First-principles data

According to GGA-PBEsol, neutral antisite Sc on the Al sublattice in rhombohedral AlPt$_{3}$Sc$_{2}$ (R-3m, No. 166) (24-atom simulation cell, with respect to the elemental phases) has a defect formation energy of 0.68 eV.
At the HSE level, monoclinic PbIn$_{19}$Ag$_{4}$ (Cm, No. 8) shows a density of states within about 0.4 eV of the Fermi level of 0.381 states/eV per atom.
At the r²SCAN level, trigonal Co$_{2}$Ir (P-3m1, No. 164) (remark: not the ground state) shows a density of states within about 0.4 eV of the Fermi level of 0.896 states/eV per atom, a spin polarisation near the Fermi level of -36.19 % and a largest spin moment on one atom of 2.056 μB.
At the HSE level, rhombohedral AlFeMnMoV (R3m, No. 160) shows a density of states within about 0.2 eV of the Fermi level of 0.377 states/eV per atom.
According to BEEF-vdW, Zr substituting for La in LaRuAsO (P4/nmm) (12.5% Zr) has a density of states within about 0.4 eV of the Fermi level of 0.273 states/eV per atom.
At the mBEEF level, the (001) surface of CaScSb (I4/mmm) (16.0 Å film) shows a work function of 2.03 eV.
At the HSE level, a (110)-oriented surface of tetragonal Ni$_{4}$PdSc$_{5}$ (P4/mmm, No. 123) (8.9-Å-thick slab) (remark: doubtful: it includes the strain energy of another functional's geometry) shows a surface energy of 1.27 J/m2.
At the HSEsol level, a (101) surface slab of Al$_{2}$CuSc$_{3}$ (slab thickness ca. 12 Å, Miller indices {310} in the underlying cubic lattice, In substitution at the outermost Al positions) shows a work function of 3.63 eV.
According to HSE, tetragonal AlZn$_{4}$La$_{5}$ (P4/mmm, No. 123) has a computed band gap of 0.00 eV.
According to BEEF-vdW, hexagonal IrSc$_{6}$TeSe (P-62c, No. 190) has an energy of formation of -0.84 eV/atom.
At the TASK level, the (11-20) surface of RbCdIrCl6 (P312) (6.5 Å film) shows a computed smallest direct gap of 1.619 eV.
According to DFT-LDA, the (110) surface of Ti4FePd3 (P4/mmm) (4.0 Å film) (remark: doubtful: it includes the strain energy of another functional's geometry) has a surface energy of 2.34 J/m2.
According to HSE, vanadium incorporated on the Ge sublattice in monoclinic GeSi$_{2}$O$_{6}$ (C2/c, No. 15) (1/4 substitution) (remark: doubtful: it includes the strain energy of another functional's geometry) has a substitution energy of -2.19 eV.
At the r²SCAN level, a neutral Fe vacancy in cubic Fe$_{2}$Mg (Fd-3m, No. 227) (24-atom cell, Mg-rich growth conditions) shows a defect formation energy of 1.60 eV.
According to DFT-LDA, Ca2AuCu3Ge4 (P-4m2) has a density of states within about 0.4 eV of the Fermi level of 0.383 states/eV per atom.
At the r²SCAN level, SnGeBi2Se5 (Cm) shows a mean electron mass of 0.16 m_e.
According to r²SCAN-L, a neutral native Si interstitial in tetragonal SnGeSi$_{4}$N$_{8}$ (I-4, No. 82) (56-atom simulation cell, with respect to the elemental phases) (remark: doubtful: it includes the strain energy of another functional's geometry) has a defect formation energy of 5.87 eV.
According to GGA-PBEsol, tetragonal Ga$_{2}$Ir$_{2}$Fe$_{2}$TiHf (P-4m2, No. 115) has a density of states within about 0.4 eV of the Fermi level of 0.347 states/eV per atom.
According to GGA-PBEsol, Co incorporated on the Cu sublattice in monoclinic Cu$_{2}$GeTe$_{3}$ (Cm, No. 8) (1/10 substitution) has a density of states within about 0.4 eV of the Fermi level of 0.305 states/eV per atom, a spin polarisation near the Fermi level of -10.00 %, a net spin moment of the cell of 1.245 μB and a largest spin moment on one atom of 1.036 μB.
According to MACE-MPA-0 (machine-learned potential), monoclinic SnZrS$_{3}$Se (Cm, No. 8) (remark: doubtful: it includes the strain energy of another functional's geometry) has an energy of formation of -0.89 eV/atom.
According to r²SCAN+rVV10, Au incorporated on the Cd sublattice (site 2 of 3) in rhombohedral InCd$_{3}$ScO$_{6}$ (R3m, No. 160) (1/12 substitution) has a substitution energy of 3.68 eV.
At the r²SCAN level, Sb incorporated on the Se sublattice in orthorhombic AgYBaSSe$_{2}$ (Cmcm, No. 63) (1/12 substitution) (remark: doubtful) shows a net spin moment of the cell of 1 μB and a largest spin moment on one atom of 0.281 μB.
At the r²SCAN+D3(BJ) level, a freestanding sheet of rhombohedral SiBiTe$_{3}$ (R-3, No. 148) (2L) shows a mean electron mass of 0.13 m_e.
At the PBEsol+D3(BJ) level, N incorporated on the O sublattice (site 1 of 2) in orthorhombic LuH$_{2}$O$_{2}$Cl (Pnma, No. 62) (1/16 substitution) shows a net spin moment of the cell of 1 μB and a largest spin moment on one atom of 0.704 μB.
At the r²SCAN+D3(BJ)-ATM level, Cu substituting for Zn (site 1 of 3) in Cd5Zn3Se6Te2 (R3m) (1 in 9) (remark: doubtful: the moment doesn't fit the electron count, so bands are partly filled on this k-mesh) shows a net spin moment of the cell of 0.555 μB and a largest spin moment on one atom of 0.115 μB.
According to r²SCAN, the (100) surface of HfCo4As2 (P42/mnm) (10.4 Å film) (remark: doubtful) has a surface energy of 1.66 J/m2.
At the r²SCAN level, a neutral Bi vacancy (site 2 of 3) in monoclinic Bi$_{2}$Sc$_{3}$Se (C2/m, No. 12) (36-site supercell) shows a mean outward shift of the defect site's first shell of neighbours of -0.022 Å and a largest shift of a host atom of 0.059 Å.
According to HSE, a (100)-oriented surface of orthorhombic MgCaSb$_{2}$ (Pmmn, No. 59) (8.7-Å-thick slab) has an electron affinity of 3.56 eV.
According to GGA-PBEsol, Hf4CoAg (P4/mmm) has a density of states within about 0.2 eV of the Fermi level of 0.608 states/eV per atom, a spin polarisation near the Fermi level of -11.56 %, a shear modulus (Hill average) of 60.31 GPa, a Young's modulus (Hill average) of 157.3 GPa, an elastic constant C11 of 228.3 GPa and an elastic constant C12 of 80.44 GPa.
At the SCAN+rVV10 level, tetragonal GaPt$_{2}$Fe (I4/mmm, No. 139) (remark: doubtful: it includes the strain energy of another functional's geometry) shows an energy of formation of -0.56 eV/atom.
According to AM05, monoclinic WMoTa$_{2}$Si$_{2}$C$_{6}$ (Cm, No. 8) (remark: doubtful: it includes the strain energy of another functional's geometry) has an energy of mixing from TaMoSiC3 and TaWSiC3 in the P3m1 structure of -1.742 meV/atom.
At the SevenNet-0 (machine-learned potential) level, Fe substituting for Ni in CaNi2Cu4 (I4/mmm) (1 in 8) shows a substitution energy of 0.36 eV.